{"formula": "CoPtAgCu", "sg": "#25", "xc": "r2SCAN", "bulk modulus [GPa]": 167}
{"formula": "Sc2S2Se", "sg": "#166", "xc": "HSE06+D3", "bulk modulus [GPa]": 32}
{"formula": "C16H22Br6F2N2Si", "sg": "#2", "xc": "LDA", "bulk modulus [GPa]": 14}
{"formula": "Pd3CoPtNi7", "sg": "Pmm2", "xc": "PET-OMat-S (machine-learned potential)", "bulk modulus [GPa]": 185}